1. tetragonal VPd5As [P4/mmm], Sn dopant on an As site, 1 in 4: DFT-HSE06 (remark: doubtful: it includes the strain energy of another functional's geometry) energy of substitution 0.23 eV
2. cinnabar-type HgO, Mn dopant on a Hg site, 1 in 12: rVV10 energy of substitution -2.11 eV
3. hexagonal YPtP [P-6m2], Hf dopant on an Y site, 1 in 12: DFT-PBEsol energy of substitution 1.06 eV
4. cubic CaAgCu4 [F-43m], Hf dopant on a Ca site, 1 in 4: DFT-PBEsol energy of substitution -0.19 eV
5. MgCeNi4 [F-43m], Li substituting for Mg, 1 in 8: DFT-PBEsol energy of substitution 0.34 eV
6. monoclinic Mg2Cd4Se3Te3 [Cm], In dopant on a Mg site (next to 3 Se and 1 Te), 1 in 6: DFT (LDA) (remark: doubtful: it includes the strain energy of another functional's geometry) energy of substitution 1.95 eV
7. tetragonal HfNi2Si2 [I4/mmm], Pb dopant on a Hf site, 1 in 5: PET-OMat-S (machine-learned potential) energy of substitution 4.17 eV
8. CaIn2Te4 [Cccm], Br substituting for Te (site 2 of 2), 1 in 16: DFT-PBEsol energy of substitution -0.48 eV